Calculated properties

| Compound | Functional | Remark | Result |
|---|---|---|---|
| cubic Mo(110) on a cubic HoTl(110) substrate, coincidence cell 2 | r2SCAN+rVV10 | - | W<sub>sep</sub> 3.25 J/m^2; shortest interatomic distance across the interface 2.90 angstrom; contact potential difference 0.791 eV |
| orthorhombic NdScO<sub>3</sub>(100) on a tetragonal AlGaAs<sub>2</sub>(112) [zincblende (110)] substrate | r2SCAN+rVV10 | - | W<sub>sep</sub> 1.72 J/m^2; shortest interatomic distance across the interface 1.78 angstrom; interface dipole potential -1.33 eV |
| P63/mmc Nb2AlC(0001) on Fm-3m Co2MnSi(111) | r2SCAN+rVV10 | - | W<sub>sep</sub> 4.91 J/m^2; shortest interatomic distance across the interface 2.28 angstrom; contact potential difference 1.03 eV |
| trigonal Cs<sub>2</sub>PtC<sub>2</sub>(10-10) on a cubic Gd<sub>2</sub>O<sub>3</sub>(110) substrate | r2SCAN+rVV10 | - | W<sub>sep</sub> 0.747 J/m^2; shortest interatomic distance across the interface 2.74 angstrom; interface dipole potential -1.71 eV |
| cubic Au(110) on an orthorhombic PdS<sub>2</sub>(001) substrate | r2SCAN+rVV10 | this method failed a lab check: work of separation | W<sub>sep</sub> 0.918 J/m^2 |
| tetragonal NbIr(100) on a hexagonal Ru(10-11) substrate, coincidence cell 4 | r2SCAN+rVV10 | - | W<sub>sep</sub> 4.93 J/m^2; shortest interatomic distance across the interface 2.38 angstrom; contact potential difference -1.14 eV |
| Pm-3m PdCu3(110) on F-43m GaP(110) | r2SCAN+rVV10 | this method failed a lab check: work of separation | W<sub>sep</sub> 2.23 J/m^2 |
| hexagonal InN(11-20) on a cubic KH(110) substrate | r2SCAN+rVV10 | - | W<sub>sep</sub> 1.12 J/m^2; shortest interatomic distance across the interface 1.91 angstrom; interface dipole potential 3.08 eV |